[r2SCAN+D4] orthorhombic AgGe2As3 (space group Cmc21): density = 5.60 g/cm³
[DFT-HSE06] CsCuS (space group Cmcm): calculated least direct gap = 2.70 eV, density = 3.24 g/cm³, energy above competing phases = 15 meV/atom
[DFT-r2SCAN] Tl2CaO2 (space group P-3m1): mean electron effective mass = 0.82 electron masses
[the Bethe-Salpeter equation (on r2SCAN's bands)] cubic Cs2AgScCl6 (space group Fm-3m): binding energy of the lowest singlet exciton by the Bethe-Salpeter equation = 0.991 eV, height of the first bright exciton above the lowest singlet = 40 meV, total oscillator strength of the first bright exciton = 0.71 per nm³, height of the lowest singlet exciton above the lowest triplet = 213.1 meV
[DFT-HSE06] orthorhombic Hf2O2(CO3)F2 (space group Amm2): net magnetic moment = 0.00 μB per atom
[r2SCAN+rVV10] monoclinic KI2Cl (space group P2/m): density = 3.42 g/cm³, cohesive energy = 2.37 eV/atom
[r2SCAN+rVV10] triclinic Hg2GaTe3I (space group P1): formation energy = -0.30 eV per atom
[r2SCAN+rVV10] LiC8 (space group R3m): least plasma energy over polarisations = 1.08 eV, share of sunlight that a flat surface absorbs = 44 %, plasmonic quality −ε1/ε2 at 633 nm = 6.88, reflectance at 633 nm = 64 %
[DD-RSH-CAM with spin-orbit coupling] triclinic ordered Rb0.5Na0.5PO3 (space group P1): calculated excess of the least direct gap over the band gap by DD-RSH-CAM = 0.03 eV
[DFT-r2SCAN] trigonal PbHgMo2S4 (space group P3m1): density = 6.91 g/cm³, cohesive energy = 3.98 eV/atom, states at Fermi level = 0.158 per eV per atom
[r2SCAN+rVV10 with independent particles and G0W0's gap, at long wavelengths] rhombohedral MgTeCl6 (space group R3), gap: G0W0, wavelength: 226, thickness: 500: long-wave refractive index by independent particles = 1.99, long-wave birefringence by independent particles = 0.044
[DFT-r2SCAN] orthorhombic copper germanide: formation energy = 0.01 eV per atom